crystal	symmetry	functional	remark	energy of mixing from KScTeS and KScSeS in the C2/m structure [meV/atom]
monoclinic ordered KScTe0.5Se0.5S	#8	HSE06	doubtful: it includes the strain energy of another functional's geometry	6.860